Calculated properties

Mn4GeS8 (R-3m); r2SCAN; average volume per atom: 19.1 A^3/atom
La2CoAuN (P4/mmm); r2SCAN; average volume per atom: 20.5 A^3/atom
CuMgO6Se2 (C2/m); r²SCAN+U; average volume per atom: 13.6 A^3/atom
MoFe2Pt9 (P4/mmm); r2SCAN; average volume per atom: 14.9 A^3/atom
CrRe3Sc2 (R-3m); r2SCAN; average volume per atom: 16.8 A^3/atom
La3Au4Ge4 (C2/m); r2SCAN; average volume per atom: 22.7 A^3/atom
C18H17BrO2S (P-1); r²SCAN+rVV10; average volume per atom: 9.8 A^3/atom
CsSrPSe4 (P21/m); r²SCAN+rVV10; average volume per atom: 31.5 A^3/atom
CoPY (P-6m2); r2SCAN; average volume per atom: 17.0 A^3/atom
Bi2PtSr6 (P-62m); r²SCAN+rVV10; average volume per atom: 35.9 A^3/atom
LaCo2Zn (Pmma); r2SCAN; average volume per atom: 18.0 A^3/atom
Mg2Pd2In3 (C2/m); r2SCAN; average volume per atom: 20.3 A^3/atom